First-principles data

| formula | symmetry | system | functional | remark | effective mass of electrons [m_e] |
|---|---|---|---|---|---|
| Sn₂HfGeO₈ | No. 71 | - | vdW-DF-cx | - | 0.22 |
| ordered Al₀.₂₅In₀.₇₅P₀.₅Sb₀.₅ | No. 8 | - | mBJ | - | 0.08 |
| molybdenum dioxydibromide | No. 9 | - | rev-vdW-DF2 | doubtful | 0.99 |
| ScBSO₂ | No. 9 | - | PBE | - | 1.60 |
| Al₂GaInSc₈N₁₂ | No. 2 | - | r2SCAN | doubtful | 0.42 |
| InAl2AsSb2 | Cm | - | PBE | - | 0.04 |
| SnHf₂S₆ | No. 12 | isolated sheet, thickness of 2 layers | rev-vdW-DF2 | - | 0.47 |
| HfGeO4 | Fmmm | - | PBEsol | - | 0.72 |
| Sn₂GeZnO₄ | No. 6 | isolated sheet, thickness of 2 layers | r²SCAN+rVV10 | - | 0.89 |
| Bi₄Se₃SI₄ | No. 6 | - | r2SCAN | - | 0.36 |
| AlScSb₂ | No. 160 | - | SCAN | - | 0.65 |
| 3R-moly disulfide | - | isolated sheet, 1-layer | non-SCC DFTB+LJ (tight binding) | - | 0.61 |